| Compound | System | Theory | Remark | Result |
|---|---|---|---|---|
| beta-Si3N4 | Sb_N, N site surrounded by 3 Si atoms averaging 1.74 Å away, m_tot(q = 0) = 0 μB, m_tot(q = -1) = 1 μB | DD-r2SCAN | it has rearranged away from the named sites; one charge is never the lowest (negative U); such values missed their lab check | E(q = 0, Req of q = -1) − E(q = 0, Req of q = 0) 1.80 eV; Huang–Rhys S of the final charge state 0 after a vertical transition at the geometry of charge state -1 35; effective vibrational quantum ħΩ at charge 0 along the generalized coordinate Q between charge states 0 and -1 47 meV; E(q = -1, Req of q = 0) − E(q = -1, Req of q = -1) 1.23 eV; Huang–Rhys S of the final charge state -1 after a vertical transition at the geometry of charge state 0 22; effective vibrational quantum ħΩ at charge -1 along the generalized coordinate Q between charge states 0 and -1 50 meV |
| monoclinic HfO2 | Mg_Hf, net spin moment: 1 μB for charge -1, 0 μB for charge -2 | HSE06 | one charge is never the lowest (negative U); from an extrapolated curve; such values missed their lab check | E(q = -1, Req of q = -2) − E(q = -1, Req of q = -1) 1.07 eV; Huang–Rhys S of the final charge state -1 after a vertical transition at the geometry of charge state -2 31 |